First-principles data

When scandia (Sc<sub>2</sub>O<sub>3</sub>) (R-3c, rhombohedral) (temperature: 300) is calculated with Boltzmann equation in r²SCAN, the mean lattice thermal conductivity at 300 K by the Boltzmann equation in r2SCAN is 15.77 W/(m K), the lattice thermal conductivity in r2SCAN at 300 K in the worst direction is 15.7 W/(m K), the ratio of the best direction's lattice thermal conductivity to the worst's at 300 K by the Boltzmann equation in r2SCAN is 1.01, the mean width of the phonons, as a share of their frequency, at 300 K by the Boltzmann equation in r2SCAN is 1.40 % and the share of the lattice thermal conductivity that is tunnelling between modes at 300 K by the Boltzmann equation in r2SCAN is 3.00 %. Experimentally, Sc2O3 (bixbyite, Ia-3) has a thermal conductivity of 16.5 W/(m K) (303 K, undoped).
When ordered Ge<sub>0.5</sub>Si<sub>0.5</sub>S<sub>2</sub> (I-4, tetragonal) is calculated with r2SCAN, the density is 2.72 g/cm³, the energy above competing phases is 9 meV/atom and the cohesive energy is 3.97 eV/atom.
We ran r2SCAN on CuIn2AlO5 (P-6m2) and found that its shear modulus is 55 GPa and its Young's modulus is 149 GPa.
When MoSi2 (P6222) (temperature: 1600) is calculated with PET-MAD, by classical dynamics at 300 K, the linear thermal expansion at 300 K in dynamics under a universal potential is 9.9 10⁻⁶/K.
When the lanthanum scandium telluride LaSc<sub>3</sub>Te<sub>6</sub> (Cmc2<sub>1</sub>, orthorhombic) is calculated with HSE06, the frequency of the strongest infrared line in HSE06 is 175 cm⁻¹, the strength of the strongest infrared line in HSE06 is 1518 km/mol per formula unit, the strength per volume of all the infrared lines in HSE06 is 12.05 km/mol per Å³, the share of the strongest infrared line in the strength of all, in HSE06 is 37 % and the highest vibration at Γ, without the longitudinal shift, in HSE06 is 272 cm⁻¹.
When Zr8Tc (C2/m) is calculated with r2SCAN, the density is 6.88 g/cm³, the energy above competing phases is 18 meV/atom, the cohesive energy is 5.83 eV/atom and the states at Fermi level is 0.95 per eV per atom.
When Rb3KBa2Cu2 (P-3m1) is calculated with r2SCAN, the bulk modulus is 7 GPa.
When CaLi<sub>2</sub>S<sub>4</sub>Si<sub>4</sub> (P-3m1, trigonal) is calculated with r²SCAN+rVV10, the bulk modulus is 60 GPa.
When the zinc tin vanadium nitride Zn<sub>5</sub>Sn<sub>3</sub>VN<sub>9</sub> (P2<sub>1</sub>, monoclinic) is calculated with r2SCAN, the volume is 12.8 Å³/atom.
We ran linear response in r²SCAN on Ti5Si3 (P63/mcm) (spin-orbit: if heavy) and found that its electron-phonon coupling λ is 0.26.
When BSi<sub>2</sub> (I4<sub>1</sub>/amd, tetragonal) (spin-orbit: if heavy) is calculated with r2SCAN, the logarithmic mean energy of the phonons that couple is 34.6 meV, the London penetration depth without defects in r2SCAN, with any correction for spin-orbit coupling is 44 nm and the product of λ and the phonons' mean square energy in r2SCAN, with any correction for spin-orbit coupling is 864 meV².
When In<sub>4</sub>SeTe<sub>2</sub> (Pnnm, orthorhombic) is calculated with r²SCAN+rVV10, the calculated least direct gap is 0.22 eV.